Calculated properties

- IrIn$_2$(101) (I4/mcm, No. 140), slab thickness = 6.4 Å: DFT-PBEsol workfunction 4.5 eV